DFT results

r2SCAN+rVV10 gives P21/c ZrO2 with 6.25% of the cations replaced by Ge (clamped to the polar phase's (001) plane at -3% biaxial strain, in its own lowest orientation, one quasi-random Zr30Ge2O64 cell) a calculated density of 6.000 g/cm3 and an effective polar phonon frequency of 365 cm-1.
r2SCAN+rVV10 gives monoclinic P21/c HfO2 with 6.25% cation-site La doping and 1.56% of O sites vacant for charge compensation (clamped to the polar phase's (001) plane at -1% biaxial strain, in its own lowest orientation, one quasi-random Hf30La2O63 cell) a calculated density of 10.090 g/cm3 and an effective polar phonon frequency of 341 cm-1.
r2SCAN+rVV10 gives tetragonal (P42/nmc) ZrO2 with Ce on 12.5% of the cation sites (clamped to the polar phase's (111) plane at +2% biaxial strain, in its own lowest orientation, one quasi-random Zr28Ce4O64 cell) (remark: the tetragonal cell is distorted, and is tetragonal only on average) a calculated density of 6.100 g/cm3 and an effective polar phonon frequency of 174 cm-1.
PBEsol predicts that amorphous Cu65C35 (melt-quenched) (remark: some light atoms bonded to each other; not fully relaxed; a learned potential made the glass) has a mass per unit volume of 6.74 g/cm3.
r2SCAN+rVV10 gives polar orthorhombic (Pca21) ZrO2 with Ba on 9.38% of the cation sites and compensating vacancies on 4.69% of the O sites (stress-free, one quasi-random Zr29Ba3O61 cell) (remark: the polar phase is strongly distorted) a calculated density of 5.957 g/cm3 and an effective polar phonon frequency of 270 cm-1.
rev-vdW-DF2 predicts that solid Zr(C16H34N2O2)(OiPr)2 (C16H34N2O2 has SMILES CN(CCN(C)CC([O-])C(C)(C)C)CC([O-])C(C)(C)C) (molecular crystal, space group P-1, 2 formula units per primitive cell, hypothetical packing copied from the Ti analogue) has a crystal density of 1.249 g/cm3.
r2SCAN+rVV10 predicts that Sc-doped tetragonal (P42/nmc) ZrO2 with Sc on 12.5% of cation sites and compensating vacancies on 3.12% of O sites (stress-free, one quasi-random Zr28Sc4O62 cell) has a calculated density of 5.829 g/cm3 and an effective polar phonon frequency of 235 cm-1.
r2SCAN+rVV10 predicts that Gd-doped tetragonal (P42/nmc) Hf0.5Zr0.5O2 with Gd on 6.25% of cation sites and compensating vacancies on 1.56% of O sites (clamped to the polar phase's (111) plane at -2% biaxial strain, in its own lowest orientation, one quasi-random Hf15Zr15Gd2O63 cell) (remark: the tetragonal cell is distorted, and is tetragonal only on average) has a calculated density of 8.239 g/cm3 and an effective polar phonon frequency of 264 cm-1.
r2SCAN+rVV10 gives P21/c monoclinic Hf0.5Zr0.5O2 with 3.12% La and 3.12% Al cation-site substitution and 1.56% compensating O-site vacancies (stress-free, one quasi-random Hf15Zr15LaAlO63 cell) a calculated density of 7.793 g/cm3 and an effective polar phonon frequency of 336 cm-1.
r2SCAN+rVV10 predicts that (Al, Ta) co-doped monoclinic ZrO2 (P21/c) with 6.25% Al and 6.25% Ta on the cation sites (clamped to the polar phase's (001) plane at -2% biaxial strain, in its own lowest orientation, one quasi-random Zr28Al2Ta2O64 cell) has a calculated density of 6.162 g/cm3 and an effective polar phonon frequency of 361 cm-1.
r2SCAN+rVV10 predicts that wurtzite-structure AlN with 25% of its cation sites occupied by La (stress-free, one quasi-random Al36La12N48 cell) has a calculated density of 4.567 g/cm3, an effective polar phonon frequency perpendicular to the c axis of 462 cm-1 and a c-axis effective polar phonon wavenumber of 429 cm-1.
PBEsol gives site-exchange disorder in TiAl (space group No. 123) (long-range order parameter 0.90, where 1 is ordered and 0 random) a theoretical density of 3.92 g/cm3 and a volume change relative to the perfect crystal with the same number of lattice sites (uncertainty at least 0.5 percentage points) of 0.3 %.